Compound	Space group	System	Method	Remark	Density of states within about 0.4 eV of the Fermi level [states/eV per atom]	Spin polarisation near the Fermi level [%]	Largest spin moment on one atom [μB]
Mo6Mn4CoPd	I4/mmm	on the lattice of V6Mn4CoPd	r2SCAN meta-GGA	doubtful	1.126	28.62	2.329